* Co4Pt3Ni [Immm], (010) surface, 7.5 Å film: HISS (remark: doubtful: it includes the strain energy of another functional's geometry) E_surf 1.7 J m⁻²
* rubidium zinc telluride (Rb₂ZnTe₂) [Ibam, No. 72], selenium atom occupying a tellurium lattice site, on 1 of 12 sublattice sites: hybrid DFT (HSE06) lattice parameter along the a axis 7.574 Å, b 14.58 Å, cell parameter along the c axis 7.061 Å, average bond length at the dopant site (2 nearest neighbors) 2.512 Å, relative variation of the volume per atom -1.360 %
* zirconium platinum sulfide (Zr₂PtS₆) [P3̄m1, No. 164]: HSE06+D3(BJ) calculated maximum gap around the Fermi energy 1.215 eV, calculated E_gap (HOMO-LUMO) 1.215 eV
* rubidium aluminum sulfide (RbAlS₂) [C2/c, No. 15]: PET-MAD-S 1.6+D3(BJ) (machine-learned potential) E_f -1.6 eV per atom
* Sc₄MnCu₃ intermetallic [Pmmm, No. 47]: N12 net magnetic moment μ 0.3 Bohr magnetons per atom
* hafnium ruthenium carbide (HfRu₃C) [R3̄m, No. 166]: SevenNet-l3i5 (machine-learned potential) volume 14 Å³/atom
* LaYPS (112̄0) [R3m, No. 160], 10.1 Å thin film: hybrid DFT (HSE06) D(E) averaged from about 0.2 eV below to about 0.2 eV above E_F 0.327 states/eV per atom
* Pu3Ga [Pm-3m], (111) surface, 5.1 Å film: DFT-PBEsol (remark: not the ground state) net magnetic moment μ 4.4 Bohr magnetons per atom
* SrScP [P4/nmm], (100) surface, 10.4 Å film: r2SCAN+SOC vacuum work function 3.2 eV
* La3P2S [P-3m1]: DFT-PBEsol E_f -1.8 eV per atom
* Sr₂In₂Al intermetallic [C2/m, No. 12], (001) surface plane, 10.5 Å thin film: r2SCAN+rVV10 E_surf 0.8 J m⁻²
* thallium iron bromide (TlFeBr₃) [Pnma, No. 62], (010) surface plane, 7.6 Å thin film: HISS IP 7.1 eV
* MAX-phase Nb₂GaC, chlorine atom occupying a carbon lattice site, on 1 of 8 sublattice sites: TM D(E) averaged from about 0.4 eV below to about 0.4 eV above E_F 0.475 states/eV per atom
* SrGe₂I₆ [C2/m, No. 12], atomically thin sheet, 1-layer slab: r2SCAN+rVV10 EA 3.7 eV
* alpha-Ta2C [P-3m1], Cl substituting for C, 25% Cl: DFT (r2SCAN) lattice parameter along the a axis 3.190 Å, cell parameter along the c axis 4.952 Å, average bond length at the dopant site (6 nearest neighbors) 2.357 Å, relative variation of the volume per atom 5.351 %
* MoCo3Al2 [P4/mmm], (101) surface, 7.9 Å film: DFT (LDA) (remark: doubtful: it includes the strain energy of another functional's geometry) E_surf 3.2 J m⁻²
* ordered In₀.₆Ga₀.₄P₀.₈As₀.₂ [I4̄m2, No. 119], cadmium atom occupying an indium lattice site (next to 2 As and 2 P), on 1 of 9 sublattice sites: DFT (r2SCAN) substitution energy E_sub 1.0 eV
* Ru₃Ir₂Co intermetallic [P3̄m1, No. 164]: DFT (r2SCAN) (remark: doubtful) K_0 307 GPa
* tantalum niobium germanide (TaNb₂Ge₆) [C222, No. 21]: hybrid DFT (HSE06) calculated band gap 0.0 eV
* Ir₂Pt intermetallic, (010)-oriented film, roughly 12 Å in thickness, outermost Ir sites occupied by Cu: vdW-DF-cx D(E) averaged from about 0.2 eV below to about 0.2 eV above E_F 1.301 states/eV per atom
* FePt₂ intermetallic [I4/mmm, No. 139], (001) surface plane, 17.0 Å thin film: DFT-PBEsol vacuum work function 5.3 eV
* MgZr₃Pt₂PdIn₂ [Amm2, No. 38]: DFT-PBEsol E_f -0.8 eV per atom
* Sc2TeSe [P63/mmc]: DFT-PBEsol E_f -1.5 eV per atom
* CrSbS3 [Pnma], (001) surface, 12.5 Å film: hybrid DFT (HSE06) net magnetic moment μ 0.6 Bohr magnetons per atom
* MnAu₄Ag intermetallic [P4/mmm, No. 123], (110) surface plane, 9.5 Å thin film: DFT-PBEsol (remark: not the ground state) E_surf 1.1 J m⁻²
* ScAgP2Se6 [P-31c], sheet, 1 layer: HSE06+D3 calculated min. direct gap 2.750 eV
* La3S4 [I-43d]: HISS (remark: doubtful: the average over energy may be far from the value at the Fermi level itself, and can even change the other way) D(E) averaged from about 0.4 eV below to about 0.4 eV above E_F 0.572 states/eV per atom
* ScZr5N6 [C2/m]: DFT-PBEsol volume 12 Å³/atom
* Ti₃Ir₂NiInAl₂ [Amm2, No. 38]: DFT-PBEsol Debye temperature Θ_D from the average sound velocity 408.7 K
* zirconium nickel silicide (Zr₃Ni₄Si₂) [P6̄2m, No. 189], (101̄0) surface plane, 21.8 Å thin film: DFT-PBEsol E_surf 2.4 J m⁻²
* molybdenum nitride (MoN) [P6₃/mmc, No. 194], gadolinium atom occupying a molybdenum lattice site (site 1 of 2), on 1 of 16 sublattice sites: DFT (r2SCAN) D(E) averaged from about 0.4 eV below to about 0.4 eV above E_F 0.372 states/eV per atom, spin polarization near the Fermi level -0.23 %, net spin magnetisation per cell 6.429 μB, maximum site-projected spin moment 6.688 μB
* A15 Nb₃Al [Pm3̄n, No. 223]: DFT (LDA) D(E) averaged from about 0.4 eV below to about 0.4 eV above E_F 1.262 states/eV per atom